{"compound": "CdSiN₂", "space_group": "Pna2₁", "method": "r2SCAN", "elastic constant (C44) [GPa]": 104, "elastic constant (C55) [GPa]": 71.5, "elastic constant (C66) [GPa]": 112}
{"compound": "CaAg₂SiSe₄", "space_group": "I222", "method": "r²SCAN+rVV10 and r²SCAN", "elastic constant (C11) [GPa]": 95.7, "elastic constant (C12) [GPa]": 34.4, "elastic constant (C13) [GPa]": 47.6, "elastic constant (C22) [GPa]": 62.0, "elastic constant (C23) [GPa]": 31.1, "elastic constant (C33) [GPa]": 46.0}
{"compound": "Rb₄CdV₅O₁₅Cl", "space_group": "P4", "method": "r2SCAN", "elastic constant (C11) [GPa]": 107, "elastic constant (C12) [GPa]": 50.0, "elastic constant (C13) [GPa]": 25.2, "elastic constant (C33) [GPa]": 29.3, "elastic constant (C44) [GPa]": 16.0, "elastic constant (C66) [GPa]": 29.6}
{"compound": "CaAl2SiO6", "space_group": "C2", "method": "r2SCAN", "elastic constant (C11) [GPa]": 264, "elastic constant (C12) [GPa]": 96.9, "elastic constant (C13) [GPa]": 90.1, "elastic constant (C22) [GPa]": 263, "elastic constant (C23) [GPa]": 92.3, "elastic constant (C33) [GPa]": 290}
{"compound": "MnS₃O₉", "space_group": "Cc", "method": "r²SCAN+U and HSE06", "elastic constant (C46) [GPa]": -3.6}
{"compound": "CrNbO₄ (chromium niobate)", "space_group": "I4₁md", "method": "r²SCAN+U and HSE06", "elastic constant (C11) [GPa]": 465, "elastic constant (C12) [GPa]": 25.8, "elastic constant (C13) [GPa]": 154, "elastic constant (C33) [GPa]": 432, "elastic constant (C44) [GPa]": 111, "elastic constant (C66) [GPa]": 42.9}
{"compound": "TiAuGa", "space_group": "F-43m", "method": "r2SCAN", "elastic constant (C11) [GPa]": 174, "elastic constant (C12) [GPa]": 112, "elastic constant (C44) [GPa]": 73.0}
{"compound": "α-aluminum arsenate", "method": "r2SCAN", "elastic constant (C11) [GPa]": 57.2, "elastic constant (C12) [GPa]": 17.2, "elastic constant (C13) [GPa]": 18.4, "elastic constant (C33) [GPa]": 91.2, "elastic constant (C44) [GPa]": 35.7, "elastic constant (C14) [GPa]": 5.5}